DFT results

[HSE] alpha-quartz SiO2 in P3221, Sn on Si's site next to a vacancy of Si, net spin 0 μB at charge -2 and 1 μB at charge -3 (remark: the same atoms are lower as another defect; a lower electronic state was found; it has rearranged away from the named sites; one charge is never the lowest (negative U); an unsure charge correction; such energies were too low in their lab check): vertical photoionization energy (electron release from charge -3) = 6.02 eV, vertical emission energy if radiative (hole capture at charge -3) = 1.80 eV
[r²SCAN] c-Si, tin–fluorine defect pair (Sn_Si–F_i), total spin moment of 0 μB in the +1 charge state and 1 μB in the 0 charge state, with a metastable structure in the +1 charge state (remark: it has rearranged away from the named sites; one charge is never the lowest (negative U); the pair isn't bound at some charges; such energies were too low in their lab check): vertical photoionization energy (electron release from charge 0) = 0.16 eV, vertical emission energy if radiative (hole capture at charge 0) = 0.61 eV
[DD-r2SCAN] tetragonal rutile SnO2, substitutional bismuth impurity at the tin site (Bi_Sn), spin magnetic moments of 0 and 1 μB in charge states +1 and 0, respectively (remark: such values missed their lab check): vertical photoionization energy (electron release from charge 0) = 2.11 eV, vertical emission energy if radiative (hole capture at charge 0) = 1.88 eV
[DD-r2SCAN] cubic Y2O3, substitutional hafnium impurity at the yttrium site (Hf_Y), Y site, CN = 6 (O), d_avg = 2.28 Å, M = 1 μB (q = 0), 0 μB (q = -1), metastable at q = -1 (remark: a lower electronic state was found; such values missed their lab check): vertical photoionization energy (electron release from charge -1) = 1.32 eV